[PBEsol ΔSCF on r2SCAN+rVV10 geometries] Mo(110), with half a layer of O in threefold hollows (2×1), C atom (bonded to 2 O and C) of intact adsorbed tBuCOOH, coverage 0.89 per nm² (remark: its lab check passed, but had no case like this): core-level C 1s binding energy (from the Fermi level, calibrated to one measured line) = 287.45 eV
[LAK on r2SCAN geometries] F-43m InP with [Mg_In] = 1.2×10²¹ cm⁻³ (6.25% of In sites), periodic array of neutral dopants, at the undoped r2SCAN+rVV10 lattice, no spin-orbit coupling (remark: not checked against measurements): number of free holes per dopant = 1
[HSE] InGaZnO4 (P2/m), Li on Zn's site next to interstitial H, with its cations ordered, net spin 1 μB at charge +1 and 0 μB at charge 0 (remark: from an extrapolated curve; such values missed their lab check): relaxation energy (charge +1, from the geometry of charge 0) = 0.85 eV, Huang Rhys factor (charge +1, from the geometry of charge 0) = 25
[r2SCAN on rescaled PBEsol geometries] Co (cobalt metal) (P6_3/mmc), unsupported (11-20) film with a thickness of 0.74 nm, made, 6 atomic layers: density of states at the Fermi level = 0.811 states/(eV atom)
[r²SCAN] glassy Ta75Si25, without spin, neighbours within 0.45 Å of the summed covalent radii (remark: a learned potential made the glass): mean number of Si neighbours of Si = 0.27, mean number of Ta neighbours of Si = 8.89, mean number of Si neighbours of Ta = 2.96, mean number of Ta neighbours of Ta = 11.14
[optB88-vdW//rev-vdW-DF2] CHNH(ads) → CH(ads) + NH(ads) on CoSi2(111) with Si termination (remark: the same calculation in rev-vdW-DF2 missed its lab check): activation barrier from the adsorbed reactant = 1.38 eV
[transition-state theory on ωB97M-V//r2SCAN+rVV10] amorphous SiO2 with 4.1 OH per nm², reaction O-H* + Ru(acac)2(CO)2 → O-Ru(acac)(CO)2* + Hacac (Ru(acac)2(CO)2 = bis(acetylacetonato)dicarbonylruthenium) at a full inhibitor layer of bis(dimethylamino)dimethylsilane (bound by SiMe2(NMe2)2 + H* → SiC4H12N* + C2H7N; 2.1 per nm²), 1.45 nm² cell, gas at 10 Pa (remark: not checked against measurements; a structure isn't fully relaxed; from a constrained structure, not a true saddle; one patch of a glass that a learned potential made; the slab has a lower form; the top may be a constrained point on the way into the layer; with estimated vibrations): log10 of the rate constant of the reaction from the adsorbed state in s⁻¹ (250 °C) = -8.7
[HISS] V_O in amorphous Ga-Zn-O (Ga:Zn = 1:5 at. ratio), 150-atom sample no. 6 (remark: a learned potential made the glass; not checked against measurements; corrected for the glass's own relaxation): transition level below conduction band (+2/0, between each charge's most stable site) = 0.20 eV
[r²SCAN] amorphous In-Ga-Zn-O (In:Ga:Zn = 2:2:1), Ga atom (bonded to 5 O; 3.82 Å from the defect) at interstitial H (charge -1; as a hydroxyl; nearest metals Zn at 2.4 Å, Ga at 2.5 Å, In at 2.5 Å, In at 3.0 Å and Ga at 3.2 Å) (remark: not checked against measurements; a learned potential made the glass; it may ionize in a larger cell; metals trap two of the electrons, and in HSE06 such forms are almost never as stable as charge +1; without the cell's charged background, about 0.2 eV higher per unit of positive charge; with the core hole its sign may differ): initial-state Ga 1s binding-energy shift (relative to its element's mean in the defect-free film) = 0.02 eV, initial-state Ga 1s binding-energy shift (relative to the same atom without the defect) = -0.17 eV
[rev-vdW-DF2] sublimation 1/2 Ti2(OiPr)6Cl2(s) → TiC9ClH21O3(g), molecular crystal, space group P43212, 4 formula units per primitive cell (remark: this method missed its lab check on differences between like compounds; probably too high, as the crystal has no thermal expansion or disorder; a very soft mode may overstate the entropy and pressure): sublimation entropy at 298 K and 1 bar = 277 J/(mol K)
[HISS] interstitial oxygen in amorphous indium gallium oxide (In:Ga = 3:1), at a site where it rests at charge 0 as a peroxide ion, with O bonded to Ga at 1.95 Å, In at 2.22 Å, and O bonded to Ga at 1.93 Å, In at 2.33 Å (remark: a learned potential made the glass; not checked against measurements, and a related check on crystals missed; a single hole may be bound too weakly; one site in one model): transition level below conduction band (0/-1) = 0.30 eV, transition level below conduction band (-1/-2) = 1.35 eV, transition level above valence band (0/-1) = 2.90 eV, transition level above valence band (-1/-2) = 1.85 eV
[HSE] bixbyite In2O3 (Ia-3), vacancy of In, charge +1, spin 1, on the In site with 6 O at a mean 2.19 Å, about C1 symmetry, nucleus: In with 6 O at 2.07 to 2.29 Å, 2.29 Å from the atom with the most spin (remark: a lower, rearranged state exists; the state is in doubt): net spin on the atom (in its Voronoi cell) = -0.004 electrons, net s spin on the atom (in its PAW sphere) = -0.003 electrons, net p spin on the atom (in its PAW sphere) = -0.004 electrons, net d spin on the atom (in its PAW sphere) = 0.001 electrons
[rev-vdW-DF2] I transfer from adsorbed SiClI3 to the Si/Ti-terminated C54-TiSi2(131) surface (unit cell with a < b < c) to give SiClI2* and I* (remark: this method missed its lab check; it probably has a faster way to split; no saddle, as the path falls straight to the products; a reactant or product has no intact minimum): energy of the proposed path's top relative to the gas-phase reactant = -2.87 eV
[LAK + Landauer transport] C_i at the asymmetric 86° GB (8 -9 1 5)/(4 -3 -1 -15), hcp Ru, site ranked 44 of 84 from the most stable by a learned potential, 0.97 solute atoms per nm² (remark: the same calculation in r2SCAN missed its lab check on pure metals' clean boundaries): specific resistance added to the clean boundary's = 0.028 fΩ m², specific resistance = 0.850 fΩ m², mean electron reflection probability (incident from the (8 -9 1 5) grain) = 55.4 %, mean electron reflection probability (incident from the (4 -3 -1 -15) grain) = 61.2 %, Landauer conductance per area = 0.6858 ×10¹⁵ S/m²
[RPBE on rescaled r2SCAN geometries] TiAl (titanium monoaluminide) (P4/mmm), unsupported (001) film with a thickness of 1.83 nm, made, indices of the four-atom cell, 9 atomic layers, both faces Al-terminated: density of states at the Fermi level = 0.806 states/(eV atom)
[r2SCAN+rVV10] polar orthorhombic HfO2 (space group Pca2₁), (101) film at -1% biaxial strain, uniform polarization reversal with the polar and spacer layers swapping roles: mean travel of the anions relative to the cations = 0.586 Å, effective charge of an anion over its travel = -1.95 e
[r2SCAN ΔSCF on r2SCAN+rVV10 geometries] F-terminated amorphous Al2O3 (7.2 F nm⁻²), F atom (in F3Si; bonded to Si; one of 2 alike) of reacted SiF4 (split into F3Si (on Al, F and O) and F (on Al)), coverage 0.90 per nm² (remark: its lab check passed, but had no case like this; one small patch, and a learned potential made the glass; the surface is metastable, as it has a lower form; other products may be lower): core-level F 1s binding energy (from the vacuum level of the adsorbate-free surface, calibrated to one measured line) = 693.49 eV
[B3LYP-D4/C-PCM] second transition state in the aqueous cleavage of the Si-Si bond of Si(SiH3)2(OH)-SiH3 (a cluster model of silicon) by HF, 6 further explicit waters, etchant at 1 mol/L, associative path; at this point: Si-Si breaks: Si-Si distance (bond to the leaving group) = 3.603 Å, magnitude of the imaginary frequency = 46 cm-1
[r2SCAN-D4/SMD//B3LYP-D4] aqueous-phase reaction in which H2O2 oxidizes the Si-H bond of a Si(GeH3)2(OH)-H cluster used to model SiGe, 3 further explicit waters, etchant at 1 mol/L, multistep oxidation (remark: this method missed its lab check): Gibbs energy of the reactant complex relative to the separated reactants (25 °C) = 16.9 kJ/mol, Gibbs energy of the intermediate relative to the separated reactants (adduct, 25 °C) = 67.3 kJ/mol, Gibbs energy of the second transition state relative to the separated reactants (H-O forms, Si-H breaks, O-O breaks and H transfer, 25 °C) = 71.2 kJ/mol, Gibbs energy of the product complex relative to the separated reactants (25 °C) = -421.5 kJ/mol
[DD-PBE0 on HSE06 geometries] beta-trisilicon tetranitride (P6_3/m), antimony substitutional on nitrogen, charge -3, spin 1/2, on the N site with 3 Si at a mean 1.74 Å, about C1 symmetry, nucleus: N with 3 Si at 1.71 to 1.82 Å, 4.61 Å from the atom with the most spin (remark: this charge is never the stable one): isotropic ¹⁴N hyperfine coupling a = 11.3 MHz, axial ¹⁴N hyperfine coupling b (A∥ = a + 2b) = 1.18 MHz, quadrupole coupling eQVzz/h of ¹⁴N = -2.33 MHz, net spin on the atom (in its Voronoi cell) = 0.029 electrons
[PBEsol on HSE06 geometries] 4H-carborundum (P6_3mc), vacancy-magnesium pair (v_C–Mg_Si), 4H polytype, charge +1, spin 1/2, on the hexagonal site of Si and the quasi-cubic site of C, about C1 symmetry, nucleus: C with 3 Si at 1.85 to 1.86 Å and 1 Mg at 2.21 Å, with the most spin: isotropic ¹³C hyperfine coupling a = 25.8 MHz, axial ¹³C hyperfine coupling b (A∥ = a + 2b) = 33.3 MHz, net spin on the atom (in its Voronoi cell) = 0.358 electrons
[r2SCAN+rVV10] antipolar o-ZrO2 (Pbca) containing 12.5% Gd and 6.25% Ce on a cation basis plus compensating V_O on 3.12% of the O sublattice, stress-free, one quasi-random Zr26Gd4Ce2O62 cell (remark: the antipolar phase is strongly distorted): mean Bader charge of Gd = 2.21 e, mean Bader charge of Zr = 2.68 e, mean Bader charge of Ce = 2.41 e, mean Bader charge of O = -1.35 e
[r²SCAN] amorphous In-Ga-Zn-O (In:Ga:Zn = 1:2:1), In atom (bonded to 5 O; 3.76 Å from the defect) at interstitial H (charge -1; as a hydroxyl; nearest metals Ga at 2.4 Å, Zn at 2.5 Å, Zn at 2.5 Å, In at 2.6 Å and Ga at 2.8 Å) (remark: not checked against measurements; a learned potential made the glass; metals trap two of the electrons, and in HSE06 such forms are almost never as stable as charge +1; without the cell's charged background, about 0.2 eV higher per unit of positive charge; with the core hole its sign may differ): initial-state In 1s binding-energy shift (relative to its element's mean in the defect-free film) = -0.30 eV, initial-state In 1s binding-energy shift (relative to the same atom without the defect) = 0.09 eV
[LAK + Boltzmann transport with a constant mean free path] L12 TaIr3, r2SCAN structure (remark: the same calculation in r2SCAN missed its lab check): apparent carrier density from the size of the mean Hall coefficient at 295 K = 18.5 ×10²² cm⁻³, Hall mobility at 295 K per nm of mean free path = 0.231 cm²/(V s)
[r2SCAN ΔSCF on r2SCAN+rVV10 geometries] Ir(111)-(2×2) with 0.25 ML of O in fcc sites, Cl atom (in Cl2Si; bonded to Si) of reacted SiHCl3 (split into Cl2Si (on Ir and O), H (on O) and Cl (on Ir)), coverage 0.98 per nm² (remark: not checked against measurements; other products may be lower): core-level Cl 2p3/2 binding-energy shift (relative to Cl bonded to Si in gaseous SiHCl3, after adding the adsorbate-free surface's work function) = -1.97 eV, initial-state part of the Cl 2p3/2 shift (relative to Cl bonded to Si in gaseous SiHCl3, after adding the adsorbate-free surface's work function) = 0.15 eV, final-state (screening) part of the Cl 2p3/2 shift (relative to Cl bonded to Si in gaseous SiHCl3, after adding the adsorbate-free surface's work function) = -2.12 eV
[transition-state theory on r2SCAN+rVV10] FSG dielectric (SiOF) with [F] = 7 at.% (Si36F8O68), reaction Si-F + NH3 → Si-NH2 + HF of one molecule with one Si-F bond, at one 1.58 Å bond picked for a low transition state, with the attacked Si bonded to F at 1.58, O at 1.60, O at 1.61 and O at 1.62 Å, and the leaving F to Si at 1.58 Å, the 1st of 2 such (remark: not checked against measurements; the glass is a bond-switching model; other bonds change too; the highest of 2 saddles; rough, as the saddle's unstable mode wasn't resolved; no tunnelling or back reaction): log10 of the prefactor in s⁻¹ (including the zero-point term, 25 °C) = 14.4, log10 of the rate constant in s⁻¹ (once the molecule is beside the bond, 400 °C) = 8.2, log10 of the rate per bond in s⁻¹ (in equilibrium with the gas at 1 bar, 400 °C) = 0.9, log10 of the prefactor in s⁻¹ (including the zero-point term, 400 °C) = 13.3, log10 of the rate constant in s⁻¹ (once the molecule is beside the bond, 900 °C) = 10.1, log10 of the rate per bond in s⁻¹ (in equilibrium with the gas at 1 bar, 900 °C) = 2.5
[r2SCAN+rVV10//rev-vdW-DF2] Ti–ligand bond scission in Ti(CH3C(CH3)O)* forming Ti* and CH3C(CH3)O* on Al3Ti(110) with Al termination (remark: the same calculation in rev-vdW-DF2 missed its lab check; may include the slab's own magnetism): activation barrier from the adsorbed reactant = 1.54 eV
[scalar-relativistic r2SCAN] isolated neutral As–La atom pair, lowest electronic state found, relative to the separate atoms (remark: not checked against measurements; r2SCAN's free La atom has a configuration that isn't the lowest in CCSD(T)): interaction energy (1.8 Å apart) = 5.586 eV, interaction energy (2 Å apart) = -0.239 eV, interaction energy (2.2 Å apart) = -2.782 eV
[RPBE] W (wolfram), F_i migration, path: the lowest for long-range travel (remark: the same calculation in PBEsol missed its lab check): migration volume (positive if pressure raises the barrier) = 0.3 Å³, slope of the migration barrier with tensile biaxial strain in the (110) plane (minimum over orientations) = -125 meV/%, slope of the migration barrier with tensile biaxial strain in the (110) plane (maximum over orientations) = 29 meV/%, slope of the migration barrier with tensile strain under uniaxial stress along [100] (minimum over orientations) = -62 meV/%, slope of the migration barrier with tensile strain under uniaxial stress along [100] (maximum over orientations) = 27 meV/%
[r2SCAN+rVV10] substrate-free Hf0.5Zr0.5O2 film 5 cation layers thick, cut parallel to the (100) plane of the monoclinic P21/c crystal, Hf and Zr in alternate planes, bare (remark: not checked against measurements): mean bond length of O bound to 2 cations (at the face with the higher vacuum level) = 1.97 Å, mean Bader charge of O bound to 2 cations (at the face with the higher vacuum level) = -1.21 e, mean bond length of O bound to 4 cations (at the face with the higher vacuum level) = 2.24 Å, mean Bader charge of O bound to 4 cations (at the face with the higher vacuum level) = -1.38 e
[rev-vdW-DF2 on r2SCAN+rVV10 geometries] ZrO2 in non-crystalline form, reaction Zr-O + NH3 → Zr-NH2 + H-O of one molecule with one Zr-O bond, mean over 3 typical bonds (remark: the same calculation in r2SCAN+rVV10 missed its lab check on reaction energies; a learned potential made the glass; the search is unsure in glasses with a metal; at some sites the attacked bond doesn't fully break; at some sites it includes a lasting rearrangement of the glass): reaction energy (from the free gas and the empty glass, negative if favourable) = 1.94 eV
[HSE] Rh3Te8 (R-3), r2SCAN structure (remark: without dispersion, so weakly bound layers or chains may lie too far apart): ballistic conductance per area (across the (0001) plane) = 0.102 ×10¹⁵ S/m², ballistic conductance per area (across the (10-10) plane) = 0.222 ×10¹⁵ S/m², ballistic conductance per area (across the (11-20) plane) = 0.221 ×10¹⁵ S/m², ballistic conductance per area (across the (10-11) plane) = 0.192 ×10¹⁵ S/m²